| crystal | case | functional | remark | mean Born effective charge of Al [e] | mean Born effective charge of Hf [e] | mean Born effective charge of Mo [e] | mean Born effective charge of O [e] |
|---|---|---|---|---|---|---|---|
| tetragonal (P42/nmc) HfO2 co-doped with 6.25 at.% Al and 3.12 at.% Mo (cation basis) | zero external stress, random alloy modelled by one Hf29Al2MoO64 SQS | r²SCAN+rVV10 | the tetragonal cell is distorted, and is tetragonal only on average | 3.21 | 5.18 | 6.35 | -2.55 |